[vdW-DF-cx] Bi2Sb2SeTe5 (Pm) (remark: doubtful: the gap is so narrow that the bands may be inverted): mean electron mass = 0.10 m_e
[LDA] WSSe (R3m), sheet, 2 layers: mean electron mass = 0.64 m_e
[r²SCAN] Cs2FO3P (Pnma): mean electron mass = 0.45 m_e
[revTPSS] AsGa2InP2 (Imm2): mean electron mass = 0.07 m_e